First-principles data

PBEsol on r2SCAN+rVV10 geometries gives a polar o-phase (Pca21) HfO$_{2}$ (010) film with 6 layers of metal ions and vacuum on both sides (polar axis c, with 2 × (O replaced by 2 F) on each face per 26 Å² cell) (remark: not checked against measurements; the bare film is only metastable; it may have no barrier to the lower form; only metastable) a formation energy of the F-substituted slab from the clean slab and HF with loss of H$_{2}$O, per O replaced by 2 F (negative if favourable) of -2.361 eV.
one-shot HSE06 on r2SCAN+rVV10 orbitals and geometries predicts that a free-standing (011) film of 8 cation layers cut from polar orthorhombic (Pca21) ZrO2 (polar axis c, with 1 × (O added as a peroxide) on each face per 38 Å² cell, faces named by its polarization as cut) (remark: not checked against measurements; the film left that phase as it relaxed, and what it became depends on the search; the bare film is only metastable) has an E$_{ads}$ per O bound as peroxide (vs. bare film + O$_{2}$, negative if favorable) of -0.652 eV.
r2SCAN on r2SCAN+rVV10 geometries predicts that an unsupported (100) nanosheet comprising 6 cationic layers of antipolar Pbca-Hf$_{0.5}$Zr$_{0.5}$O$_{2}$ (indexed on a 10.0 × 5.2 × 5.1 Å cell, Hf and Zr in alternate planes, with 1 HCl taken up on each face per 27 Å² cell) (remark: not checked against measurements; the bare film is only metastable) has an adsorption energy per HCl relative to the bare film (negative if favorable) of -2.012 eV.